orthorhombic SiS2, -1.5% uniaxial strain parallel to [010] by PBEsol+D3(BJ) (remark: doubtful: it relaxed to a cell whose proportions differ from the given one's by over 8%) → theoretical energy band gap 2.39 eV
LiN3 (No. 12) by optB86b-vdW → theoretical energy band gap 3.65 eV